We ran HSE on Si on Ga's site next to a vacancy of P in zinc-blende GaP (F-43m) (charge -1, spin 1/2, about C1 symmetry, nucleus: Ga with 4 P at 2.36 to 2.37 Å, 3.99 Å from the atom with the most spin) (remark: a lower, rearranged state exists) and found that its local spin population from Voronoi analysis is 0.025 electrons, its atomic s spin population ρs (PAW sphere) is 0.008 electrons, its p-projected spin magnetization within the atom's PAW sphere is 0.012 electrons and its d-orbital spin population in the atom's PAW sphere is 0.003 electrons.

We ran PBEsol ΔSCF on r²SCAN geometries on a Hf atom (bonded to 5 O at 2.05 to 2.42 Å and 1 Ti at 3.03 Å; 3.8 Å from the defect's centre; 2.7 Å into the orthorhombic Hf0.5Zr0.5O2 from the electrode's outer plane that the polarization points away from) at F on O's site (1.4 Å outside the electrode's outer plane that the polarization points away from) in a stack of Hf0.5Zr0.5O2 (orthorhombic) between TiN(111) contacts (remark: atoms' shifts narrowly missed their lab check; one small model of the interface; atoms move off their sites; the stack's own moments are left out; without the defect, a final state screened by an electron from the metal, up to 1 eV under the poorly screened one; a final state screened by an electron from the metal, up to 1 eV under the poorly screened one; the frozen core made Hf's shifts 21% too large in test molecules) and found that its Hf 4f BE shift vs. the same atom without the defect is -0.22 eV, its Hf 4f binding-energy shift excluding final-state screening, vs. the same atom with no defect is -0.15 eV and its final-state contribution to the Hf 4f core-level shift relative to the same atom without the defect is -0.07 eV.

We ran PBE0-D3(BJ)/SMD//B3LYP-D4 on Si–Si bond scission in SiF3-SiF3 (Si cluster model) by aqueous HF2⁻ (3 further explicit waters, etchant at 1 mol/L, associative path) (remark: this method missed its lab check; the change with temperature is unreliable) and found that its common logarithm of the transition-state theory (TST) rate per bond per second in 1 molar etchant at 80 °C is 6.0.

When an isolated [001] nanowire with a diameter of 0.92 nm, made of orthorhombic HfSi2 (Cmcm, no. 63) (15 atoms per repeat, as Hf5Si10) is calculated with PBEsol on rescaled r²SCAN geometries (remark: partly reconstructed from the ideal cut), the highest atom-resolved magnetic moment is 0.17 μB, the lowest signed atom-resolved magnetic moment (positive along the largest moment) is -0.01 μB and the summed site magnetic moments Σm_i per 15-atom cell is 0.28 μB.

We ran HISS on an N vacancy with added S near the interface of Si3N4 on the polar faces of GaN (1.4 Å into the GaN from interface 1, the Ga face, (0001), of GaN against Si3N4) (remark: one site in one model; not checked against measurements) and found that its passivation reaction energy (negative if exothermic) exchanging atoms with orthorhombic S8 (Fermi level at mid-gap of GaN) is -2.24 eV and its passivation reaction energy (negative if exothermic) from H2S, releasing H2 (Fermi level at mid-gap of GaN) is -1.75 eV.

We ran collision-limit rate theory on ωB97M-V//ωB97X-D3(BJ) on the gas-phase conversion of Al(NH2)2Cl to Al(NH2)3 via protonolysis by NH3 with release of HCl (remark: this method missed its lab check on rates; no saddle was found, and the real rate may be far lower) and found that its upper limit to log₁₀ k at 100 °C (high-pressure limit, k in cm³ molecule⁻¹ s⁻¹) is -20.6, its upper limit to log₁₀ k at 200 °C (high-pressure limit, k in cm³ molecule⁻¹ s⁻¹) is -18.2, its upper limit to log₁₀ k at 300 °C (high-pressure limit, k in cm³ molecule⁻¹ s⁻¹) is -16.6 and its upper limit to log₁₀ k at 400 °C (high-pressure limit, k in cm³ molecule⁻¹ s⁻¹) is -15.5.

We ran transition-state theory on PBEsol with r²SCAN+rVV10's prefactor on a single Hf adatom on Cu(110) (remark: the same calculation in r2SCAN+rVV10 missed its lab check on barriers; the adatom is metastable, as it's lower once it enters or rearranges the surface; the adatom is partly embedded, or the surface buckles under it) and found that its hopping rate per path in the second easiest direction at 25 °C is 4.5e-25 s⁻¹, its hopping rate per path in the second easiest direction at 100 °C is 1.1e-17 s⁻¹, its hopping rate per path in the second easiest direction at 250 °C is 2.8e-09 s⁻¹ and its hopping rate per path in the second easiest direction at 400 °C is 0.00013 s⁻¹.

When an O atom (neighbours Ga at 1.84 Å (which has 4 O), Ga at 1.89 Å (4 O), Ga at 1.95 Å (5 O); 2.71 Å from the defect) at an O vacancy (charge 0; the missing O was bonded to 3 Ga; nearest metals Ga at 1.5 Å, Ga at 1.8 Å, Ga at 2.4 Å, Ga at 2.9 Å and In at 3.6 Å) in amorphous ternary oxide containing indium and gallium in a mole ratio of 1 to 5 is calculated with r²SCAN with a full core hole (remark: such values missed their lab check; a learned potential made the glass), the chemical shift of the O K absorption edge onset vs. the same atom with the defect absent is 0.10 eV and the O K-edge absorption centroid shift relative to the same atom without the defect is -0.22 eV.

When a Si atom (bonded to H and 3 C) of intact adsorbed SiHMe3 on pristine (-111) facet of m-HfO2 (coverage 0.76 per nm²) is calculated with r²SCAN ΔSCF on r²SCAN+rVV10 geometries (remark: not checked against measurements), the core-level Si 2p3/2 binding-energy shift (relative to Si bonded to H and 3 C in gaseous SiHMe3) is 0.06 eV, the initial-state part of the Si 2p3/2 shift (relative to Si bonded to H and 3 C in gaseous SiHMe3) is 1.32 eV and the final-state (screening) part of the Si 2p3/2 shift (relative to Si bonded to H and 3 C in gaseous SiHMe3) is -1.26 eV.

We ran r²SCAN with HSE06 band edges on a Co interstitial defect (Co(i)) in Aurivillius-phase SrBi2Ta2O9 (Cmc21, no. 36) (remark: a lower state may be missing; such peaks were too low in GaN) and found that its peak photon energy emitted if hole capture by the +2 charge state is radiative is 1.19 eV.

When polar orthorhombic (Pca21) Hf0.5Zr0.5O2 with Ti on 12.5% of the cation sites (clamped to the polar phase's (001) plane at +2% biaxial strain, in its own lowest orientation, one quasi-random Hf14Zr14Ti4O64 cell) is calculated with HSE06 on r²SCAN+rVV10 geometries (remark: not checked against measurements), the film energy relative to the polar orthorhombic phase (Pca2_1) film is -11.8 meV per formula unit.

When an α-In2Se3-type monolayer of GaInSeTe2 (Te-Ga-Se-In-Te from the bottom) (the polar form is the one with its fourfold metal below, in the reversed form with its fourfold metal above, on the polar form's lattice) is calculated with DFT-LDA (remark: not checked against measurements; the gap closes away from the polar form, so it's sensitive to the k-mesh), the relative energy with respect to the polar structure is 449.60 meV per 5-atom cell.

When the reaction Cu(dmap)2* → Cu(CH3N(CH3)CH2C(CH3)O)(dmap)* + H* on Al-terminated θ-CuAl2(001) (dmap: 1-dimethylamino-2-propoxide) is calculated with harmonic transition-state theory on RPBE//rev-vdW-DF2 (remark: a bond is so stretched that an adsorbate may be little more than its pieces; the barrier may be too low, as DFT didn't follow the whole path; the barrier may be far too high, as the path may not begin at the reactant's lowest pose), the log10(kf/s⁻¹) at 200 °C is 1.8, the log10(kf/s⁻¹) at 300 °C is 4.0 and the log10(kf/s⁻¹) at 400 °C is 5.5.

When the conversion of adsorbed O3 to adsorbed O2 plus adsorbed oxygen on Rh(211) covered beforehand by 1.7 hfac per nm² (1.78 nm² cell, hfac: hexafluoroacetylacetonate) is calculated with optB88-vdW//rev-vdW-DF2 (remark: not checked against measurements; it may split as it lands; the layer has a lower arrangement that the search missed; the search may have missed a lower arrangement of the layer), the reaction energy for separately adsorbed reactants and products is -2.65 eV.

We ran r²SCAN on a F interstitial defect (F(i)) in hexagonal VN (P-6m2, no. 187) (most stable site, F next to 3 V and 6 N, F taken from F2 gas) (remark: not checked against measurements) and found that its solution energy without ZPE correction is 1.92 eV and its ZPE-corrected solution energy is 2.01 eV.

We ran optB86b-vdW on a bilayer of GaSe-type GaInSe2 (Se-In-Ga-Se from the bottom) on SnSe2 in AbC BccB stacking (sites lettered from the bottom, anions in capitals, strained to a common lattice) (remark: not checked against measurements) and found that its out-of-plane potential difference (top minus bottom, in vacuum) is 305.4 mV, its interlayer shear phonon frequency with the layers treated as rigid is 13.5 1/cm and its interlayer breathing mode frequency in the rigid-layer approximation is 25.8 1/cm.

When a silicon vacancy (V_Si) in the vicinity of the Si(001)-Si4O5N2 interface (7.7 Å into the Si from interface 1, at a site bonded to 4 Si) is calculated with HSE (remark: one site in one model; this method missed its lab check), the isotropic Si-29 hyperfine coupling constant of the atom with the largest spin density, charge state -1 is -333.4 MHz.

When a short-circuited TiN(111)/ZrO2(001)/TiN(111) capacitor with a polar Pca2_1 film and Ti-terminated electrodes (8 cation planes thick, rock-salt TiN strained to fit the film, abrupt single-domain model, polarization counted from cubic fluorite, with 1/2 N added for each outermost cation at its top interface) is calculated with LDA on r²SCAN+rVV10 geometries (remark: not checked against measurements; a band edge is near the Fermi level in r2SCAN+rVV10, so carriers may spill into the film; electrons in the film probably pin an interface's barrier), the difference in average electron barrier height of the two interfaces (polarization up minus down) is 0.07 eV.

When the complex formed by a H interstitial defect and a Hf-on-Y substitution (H(i)–Hf(Y)) in cubic Y2O3 (charge -1, spin 1/2, on the Y site with 6 O at a mean 2.28 Å, about C1 symmetry, nucleus: H with 4 Y at 2.28 to 2.37 Å and 5 O at 2.54 to 2.61 Å, part of the defect, 4.23 Å from the atom with the most spin) is calculated with PBEsol on HSE06 geometries, the isotropic ¹H HFCC a_iso is 0.46 MHz, the T(¹H) (A∥ = A_iso + 2T) is 0.37 MHz and the local spin population from Voronoi analysis is 0.000 electrons.

When monoclinic Co2PdTa4Se12 (C2/m, no. 12) (r2SCAN structure, axes b < a < c) is calculated with LAK + Boltzmann transport with a constant mean free path (remark: not checked against measurements; without dispersion, so weakly bound layers or chains may lie too far apart; its Fermi surface is small, so slight doping could change this greatly), the three-axis average of the transverse orbital MR at a field-mean free path product of 100 T nm is 6.1 %, the three-axis average of the transverse orbital MR at a field-mean free path product of 1000 T nm is 160 %, the longitudinal orbital magnetoresistance Δρ/ρ at Bℓ = 100 T nm, averaged over three axes is 2.7 % and the longitudinal orbital magnetoresistance Δρ/ρ at Bℓ = 1000 T nm, averaged over three axes is 40 %.

We ran optB88-vdW on rev-vdW-DF2 geometries on an ordered monolayer of the sulfonic acid C18H38O3S (R-SO3H → RSO3* + ½ H2, R = octadecyl) on clean (100) facet of TiN (3.2 molecules per nm², 2 per cell) (remark: not checked against measurements; noisy by about 0.05 eV) and found that its WF of the uncoated surface is 3.19 eV.

We ran HSE06 ΔSCF on r²SCAN+rVV10 geometries on a Cl atom (in Cl3HSW; bonded to W; accepting 2 H bonds from O; one of 3 alike) of the adsorbed product of the step O-WCl4* + H2S → O-WCl3(SH)* + HCl (earlier: WCl5 binds at O-H and loses Cl as HCl) on (101) face of alpha-cristobalite SiO2 carrying 4.9 hydroxyls per square nanometre as single silanols (coverage 0.61 per nm²) (remark: not checked against measurements; the product may have lower forms) and found that its Cl 2p3/2 BE shift (reference: Cl attached to H in HCl vapor) is -2.17 eV.

When a single Ag adatom at a type-A step edge (square microfacet) of Al(111) is calculated with r²SCAN+rVV10, the E(step foot) − E(terrace) is -0.779 eV.

When a Li-on-Mg substitution (Li(Mg)) in periclase (MgO) is calculated with DD-RSH-CAM (remark: the carriers may be the host's own; a charge may not be stable; the host's gap may be too wide; this method missed its lab check), the E(+/0) - E_VBM is 1.44 eV.

When the reaction GeH3SiH3(g) + H* → GeH3* + SiH4(g) (exchange with a surface group; the molecule's Ge atom gives one of its own H atoms to the leaving group, and takes the surface's) at a surface Ge atom next to Si on hydrogen-terminated Si(001)-2×1 surface (2.36 nm² cell) is calculated with transition-state theory on RPBE//r²SCAN+rVV10 (remark: not checked against measurements), the log10 of the number of barrier crossings per second per free site from the gas at 1 Torr and 400 °C is -11.2, the log10 of the number of barrier crossings per second per free site from the gas at 1 Torr and 600 °C is -7.9, the log10 of the number of barrier crossings per second per free site from the gas at 1 Torr and 800 °C is -5.8 and the log10 of the number of barrier crossings per second per free site from the gas at 1 Torr and 1000 °C is -4.3.

We ran HSE06 (relaxed in HSE06) on interstitial H in non-crystalline In-W oxide of metal ratio In:W = 14:1 (remark: a learned potential made the glass; not checked against measurements; the RPA puts such levels lower in energy; single trapped electrons weren't searched, and may be lower in hybrids) and found that its sample-to-sample spread (1σ) in the +1/-1 transition level, with each charge at its most stable site and only the hydride form at charge -1 is 0.17 eV.

When the reaction HCHO* → CH2* + O* on N-terminated ε-TaN(10-11) is calculated with RPBE//rev-vdW-DF2 (remark: not checked against measurements), the reaction energy for separately adsorbed reactants and products is -1.42 eV.

When RuO(EtCp) adsorbed on Ru(10-15) precovered with 11.8 O per nm² (1.35 nm² cell) is calculated with rev-vdW-DF2 (remark: the layer rearranges into a higher form than its reference, and a lower one may exist; the search may have missed a lower arrangement of the layer), the net Bader charge of the adsorbate is 0.24 e, the ΔΦ_ads is -1.30 eV and the largest harmonic frequency of the adsorbed species is 3166 1/cm.

When gaseous BMe3(OMe2)⁺ (doublet, cation of: (dimethyl ether)trimethylboron) is calculated with ωB97X-D3(BJ), the B partial atomic charge (Hirshfeld) is 0.20 e, the min. Hirshfeld charge per Me ligand is 0.01 e, the Hirshfeld charge per methyl ligand (most positive value) is 0.23 e, the net Hirshfeld charge on the coordinated Me₂O is 0.57 e, the Hirshfeld spin population on the B atom is 0.12 and the min. Hirshfeld spin on one Me ligand is 0.06.

When a Zn atom (bonded to 4 O; 2.84 Å from the defect) at interstitial H (charge -1; as a hydroxyl; nearest metals Zn at 2.3 Å, Zn at 2.5 Å, Zn at 2.5 Å, Zn at 2.5 Å and In at 2.8 Å) in amorphous ternary oxide containing indium and zinc in a mole ratio of 1 to 5 is calculated with HSE06 on r²SCAN geometries (remark: such values missed their lab check; a learned potential made the glass; it may ionize in a larger cell; metals trap two of the electrons, and in HSE06 such forms are almost never as stable as charge +1; includes a lasting rearrangement of the glass), the ⁶⁷Zn quadrupolar coupling constant C_Q is 25.0 MHz.

We ran HSE06 ΔSCF on r²SCAN+rVV10 geometries on a C atom (bonded to 2 C and O, and to O of the surface) of intact adsorbed acetylacetone (enol) on bare a-Al2O3 surface (coverage 0.90 per nm²) (remark: one small patch, and a learned potential made the glass; at best metastable, as a reacted form is lower) and found that its binding energy Eb of the carbon 1s level with respect to the vacuum level of the surface without adsorbates (calibrated to one measured line) is 294.38 eV.

We ran optB88-vdW//rev-vdW-DF2 on CHNH_ad on the NiAl(110) facet terminated by both Al and Ni and already bearing Al(CH3) at a surface density of 5.3 nm⁻² (0.94 nm² cell) (remark: the same calculation in rev-vdW-DF2 missed its lab check on clean surfaces) and found that its formation energy referenced to gas-phase CH4, NH3 and H2 is 1.52 eV and its adsorption energy penalty vs. the clean surface (positive = weaker binding) is 0.06 eV.